MgNb2Rh3 (P4/mmm), (110) surface, 8.3 Å film; PBEsol; specific surface energy: 2.22 J m-2
(10-10) Cu2BaSi surface (P63/mmc), 10.7 Å film; LDA (remark: doubtful: it includes the strain energy of another functional's geometry); specific surface energy: 1.47 J m-2
(110) Ru5GeSi4 surface (P4/mmm), 6.2 Å film; PBEsol; specific surface energy: 1.90 J m-2
La3In2 (Immm), (010) surface, 11.1 Å film; mBEEF (remark: doubtful: it includes the strain energy of another functional's geometry); specific surface energy: 0.92 J m-2
(010) AuInAs2 surface (C2/m), 3.7 Å film; r2SCAN; specific surface energy: 0.50 J m-2
(100) NiMoSrP2 surface (I-4m2), 3.9 Å film; TM (remark: doubtful: it includes the strain energy of another functional's geometry); specific surface energy: 1.49 J m-2
Fe2Pd6Cu (Fmmm), (001) surface, 11.6 Å film; PET-OMat-S (machine-learned potential); specific surface energy: 1.65 J m-2
(010) CuScSrTe3 surface (P21/m), 8.4 Å film; r2SCAN; specific surface energy: 0.52 J m-2
(100) SnCo2Zr2 surface (P4/mbm), 7.1 Å film; LDA (remark: doubtful: it includes the strain energy of another functional's geometry); specific surface energy: 2.05 J m-2
ZrTa4C5 (I4/mmm), (110) surface, 9.0 Å film; optPBE-vdW (remark: doubtful: it includes the strain energy of another functional's geometry); specific surface energy: 1.62 J m-2
(11-20) Nb3TiCN3 surface (R3m), 7.7 Å film; r²SCAN+SOC (remark: doubtful: it includes the strain energy of another functional's geometry); specific surface energy: 2.64 J m-2
(100) CdSr2O3 surface (Immm), 10.6 Å film; r2SCAN; specific surface energy: 1.33 J m-2
Li2O (lithia) (Fm-3m), (110) surface, 8.1 Å film; r2SCAN; specific surface energy: 1.10 J m-2
Mg3SSe2 (Immm), (010) surface, 10.7 Å film; HISS (remark: doubtful: it includes the strain energy of another functional's geometry); specific surface energy: 0.39 J m-2
(11-20) Ag3Mg4Ge surface (R-3m), 11.6 Å film; LDA (remark: doubtful: it includes the strain energy of another functional's geometry); specific surface energy: 1.05 J m-2
(11-20) Sc3Sb2S surface (P-3m1), 7.8 Å film; r²SCAN+SOC (remark: doubtful: it includes the strain energy of another functional's geometry); specific surface energy: 0.98 J m-2
(100) PbSbO2I surface (Cmcm), 11.5 Å film; revTPSS (remark: doubtful: it includes the strain energy of another functional's geometry); specific surface energy: 0.46 J m-2
ZrO2 (C2/m), (010) surface, 7.4 Å film; r²SCAN+D3(BJ)-ATM; specific surface energy: 1.63 J m-2; vs expt.: ZrO2 (amorphous): mean surface energy 0.5 J/m² (surface in air, drop solution calorimetry)
(100) IrTi2Ge2 surface (C2/m), 8.7 Å film; PET-OMat-S (machine-learned potential); specific surface energy: 1.54 J m-2
Nb2CN (P-6m2), (11-20) surface, 6.0 Å film; PET-MAD-S 1.6 (machine-learned potential); specific surface energy: 3.08 J m-2
(001) Au6Pd5Cr surface (Immm), 17.9 Å film; optPBE-vdW (remark: not the ground state; doubtful: it includes the strain energy of another functional's geometry); specific surface energy: 1.29 J m-2
(110) Fr5Br2I3 surface (C2/m), 20.3 Å film; PET-MAD-S 1.6+D3(BJ) (machine-learned potential); specific surface energy: 0.21 J m-2
(100) Al2Ta2Hf surface (P4/mbm), 10.7 Å film; BLYP (remark: doubtful: it includes the strain energy of another functional's geometry); specific surface energy: 2.04 J m-2
(0001) AlAg6 surface (R-3), 9.3 Å film; PBEsol; specific surface energy: 1.04 J m-2
Na2Ta2SeS3 (P3m1), (11-20) surface, 6.8 Å film; PBEsol; specific surface energy: 1.30 J m-2
Pt4ZnAl3 (I4/mmm), (100) surface, 4.0 Å film; r2SCAN; specific surface energy: 1.65 J m-2
U3O8 (Cmmm), (100) surface, 6.9 Å film; PBEsol; specific surface energy: 0.62 J m-2
Mg5In2Ga (I4/mmm), (100) surface, 6.7 Å film; optB88-vdW (remark: doubtful: it includes the strain energy of another functional's geometry); specific surface energy: 0.69 J m-2
(101) Co5Mn surface (P4/mmm), 4.7 Å film; PBEsol+SOC; specific surface energy: 2.97 J m-2
MoAl4 (I4/m), (110) surface, 9.3 Å film; PBEsol; specific surface energy: 1.75 J m-2
(110) Au2InSb surface (P4/mmm), 8.4 Å film; MS-B86bl (remark: doubtful: it includes the strain energy of another functional's geometry); specific surface energy: 0.35 J m-2
(11-20) InSbSnS surface (R3m), 9.5 Å film; r²SCAN+rVV10; specific surface energy: 0.38 J m-2